Compound, Symmetry, Case, Theory, Result
rhombohedral Pt6SnPb5, R32, -, MACE-MPA-0 (machine-learned potential), K0 88 GPa
Ba3HfZrSnO9, P3m1, -, HSE06 hybrid DFT, calculated lowest direct bandgap 5.904 eV
CuAu-ordered Ga2AsP, -, -, PBEsol+D3(BJ), volume 21.2 Å3/atom
LaNiIn3, I-4m2, -, HSE06 hybrid DFT, calculated bandgap 0.00 eV
D03 Fe3Ga, Fm-3m, 6 GPa, HSE06 hybrid DFT, calculated bandgap 0.00 eV
tetragonal SrGeN2, I-42d, -, DFT-LDA, formation energy per atom -0.91 eV/atom
WNiIrRh, I-4m2, -, PET-OMat-S (machine-learned potential), formation energy per atom -0.25 eV/atom
tetragonal FeAlGe, P4/nmm, -, PBEsol+DMFT, largest long-lived d-shell local moment in the paramagnetic state 0.251 Bohr magnetons; maximum instantaneous local moment of a d shell 1.658 Bohr magnetons; quasiparticle mass enhancement 1/Z 1.335